Calculated properties

1. strontium disulfide (C2/c), (010)-oriented surface, t_film = 11.2 Å: HSE06 CBM depth below vacuum 2.50 eV
2. BiAs3 (R-3m), (0001) surface, 3.7 Å film: HSE06 CBM depth below vacuum 4.18 eV
3. AgCuIn2Te4 (I-42m), (100)-oriented surface, t_film = 9.5 Å: PBEsol CBM depth below vacuum 4.82 eV
4. Cd4HgS4Se (Cm), (010)-oriented surface, t_film = 8.3 Å: PBEsol CBM depth below vacuum 4.46 eV
5. KNa2VSe4 (I-42m), (100) surface, 3.7 Å film: BEEF-vdW CBM depth below vacuum 4.25 eV
6. TiSnS4 (P21/c), (001) surface, 12.2 Å film: LDA CBM depth below vacuum 5.30 eV
7. In2SbBi (I-42d), (110) surface, 7.0 Å film: HSE06 CBM depth below vacuum 4.07 eV
8. ZrSHBr (R3m), two-dimensional crystal, 1-layer: HSE06+D3(BJ) (remark: doubtful) CBM depth below vacuum 4.30 eV
9. LiCaGaF6 (P312), (11-20) surface, 5.1 Å film: PBEsol CBM depth below vacuum 3.06 eV
10. Li2O (Pnma), (001) surface, 8.7 Å film: HSE12s CBM depth below vacuum 0.89 eV
11. yttrium monoaluminate, (010)-oriented film, ~11 Å thick, indexed on the ordered crystal's axes: HSE06 CBM depth below vacuum 1.91 eV
12. CsPbCl2Br (P4/mbm), (101)-oriented surface, t_film = 9.4 Å: SCAN+rVV10 CBM depth below vacuum 2.70 eV
13. ordered SnS0.5Se1.5 (Cm), two-dimensional crystal, 1-layer: PBEsol+D3 (remark: doubtful) CBM depth below vacuum 5.28 eV
14. ZrSi2O6 (C2/c), (001)-oriented surface, t_film = 10.2 Å: N12-SX CBM depth below vacuum 2.14 eV
15. LiCl2 (P-1), (100)-oriented surface, t_film = 10.5 Å: BLYP+D3 CBM depth below vacuum 4.08 eV
16. CrSeBr (P3m1), sheet, 1 layer: rMS-RPBEl (remark: doubtful) CBM depth below vacuum 3.85 eV